formula; case; functional; remark; result
gas-phase dissociative ionization e⁻ + SiH3(StBu) → SiH2(StBu)⁺ + H + 2 e⁻; -; B2GP-PLYP-D3(BJ)//ωB97X-D3(BJ); not checked against measurements; thermochemical threshold energy at 0 K 10.29 eV
the reaction CH3CH2CH* → CH3CH2C* + H* on Pt(111); -; harmonic transition-state theory on RPBE//rev-vdW-DF2; "the saddle has no imaginary mode on a rigid slab; the saddle is mainly another motion than the bond's breaking"; "log10 of the forward rate constant in s⁻¹ (200 °C) 10.1; log10 of the forward rate constant in s⁻¹ (300 °C) 10.5; log10 of the forward rate constant in s⁻¹ (400 °C) 10.8; log10 of the backward rate constant in s⁻¹ (300 °C, per site at unit coverages) 2.8"
Ga:Hf₀.₅Zr₀.₅O₂ in the antipolar Pbca phase, 6.25 cation% Ga, with compensating V_O on 1.56% of O sites; fully relaxed Hf₁₅Zr₁₅Ga₂O₆₃ supercell, one special quasi-random structure; r2SCAN meta-GGA; not checked against measurements; "shortest edge of the pseudocubic cell 5.017 Å; middle edge of the pseudocubic cell 5.080 Å; longest edge of the pseudocubic cell 5.229 Å"
Ru(EtCp)(dmpd) adsorbed on Ru(0001) precovered with 1.3 dmpd per nm²; 1.59 nm² cell, dmpd: 2,4-dimethylpentadienyl; RPBE//rev-vdW-DF2; "the same calculation in rev-vdW-DF2 missed its lab check on clean surfaces; it binds differently on the clean surface"; change in adsorption energy from the clean surface (positive if weaker) 0.31 eV
isolated neutral C–Nb atom pair; lowest state found, E(AB) − E(A) − E(B); scalar-relativistic PBE0; not checked against measurements; "interaction energy (0.9 Å apart) 59.35 eV; interaction energy (1 Å apart) 32.47 eV; interaction energy (1.1 Å apart) 16.10 eV; interaction energy (1.2 Å apart) 6.450 eV; interaction energy (1.3 Å apart) 0.788 eV; interaction energy (1.4 Å apart) -2.456 eV"
amorphous 1:3:2 indium-gallium-zinc oxide; "Zn atom (bonded to 4 O; 2.46 Å from the defect) at interstitial H (charge +1; as a hydroxyl; nearest metals Zn at 2.5 Å, In at 2.5 Å, Ga at 2.5 Å, Zn at 2.6 Å and In at 2.7 Å)"; HSE06 on r2SCAN geometries; "such values missed their lab check; a learned potential made the glass"; quadrupole coupling C_Q of ⁶⁷Zn 48.1 MHz
α-cristobalite SiO2(101) with 4.9 single silanols per nm²; "etch step (*O)SiF3 + SF4(g) → *OSF3 + SiF4(g) (SF4 breaking the last Si-O back bond; once the site has reacted with 2 HF), 1.63 nm² cell"; rev-vdW-DF2//r2SCAN+rVV10; r2SCAN+rVV10 missed its lab check on barriers; "activation barrier (from the adsorbed state) 0.96 eV; transition-state energy (relative to the separated reactants) 0.49 eV; reverse barrier (from the adsorbed products) 0.55 eV"
amorphous SiOCN (hydrogen content 11 at.%, cell composition Si₄₀O₄₀N₁₈C₁₀H₁₄); reaction Si-N + HF → Si-F + H-N of one molecule with one Si-N bond, at one 1.75 Å Si–N bond selected for a low-energy product, attacked Si coordinated by 2 O and 2 N, leaving N by 3 Si at 125° and 126° to that bond; transition-state theory on r2SCAN+rVV10; "not checked against measurements; the glass is a bond-switching model; no tunnelling or back reaction"; log10 of the prefactor in s⁻¹ (including the zero-point term, 900 °C) 12.3
the gas-phase dissociative ionization e⁻ + Ga(OEt) → Ga + OEt⁺ (rearranged) + 2 e⁻; -; r2SCAN-D4//ωB97X-D3(BJ); not checked against measurements; thermochemical threshold energy at 0 K 10.36 eV
a-HfO₂ (6.7 OH/nm²); reaction O-H* + WF6 → O-WF5* + HF, supercell area 1.19 nm², p_gas = 10 Pa; transition-state theory on r2SCAN+rVV10; "this method missed its lab check on sticking probabilities; a higher saddle may lie on the way; a lower path may exist; includes a rearrangement of the surface; one patch of a glass that a learned potential made"; "log10 of the net rate per site in s⁻¹, ignoring competing reactions (150 °C) -0.6; log10 of the net rate per site in s⁻¹, ignoring competing reactions (250 °C) 2.0; log10 of the net rate per site in s⁻¹, ignoring competing reactions (350 °C) 3.6; log10 of the net rate per site in s⁻¹, ignoring competing reactions (450 °C) 4.0"
tetragonal (P42/nmc) ZrO₂ co-doped with La on 3.12% and Al on 3.12% of the cation sites, with compensating vacancies on 1.56% of the O sites; fully relaxed Zr₃₀LaAlO₆₃ supercell, one special quasi-random structure; r2SCAN+rVV10; -; "density 6.013 g/cm³; effective polar phonon frequency 219 cm-1"
a-Al₂O₃ (7.2 OH/nm²); reaction O-H* + HBpin → O-B(pin)* + H2 (HBpin = pinacolborane), 1.11 nm² surface unit cell; optB88-vdW//r2SCAN+rVV10; "r2SCAN+rVV10 missed its lab check on barriers; a higher saddle may lie on the way; includes a surface proton's move; one patch of a glass that a learned potential made; other bonds change too; the slab has a lower form"; activation barrier (from the adsorbed state) 0.82 eV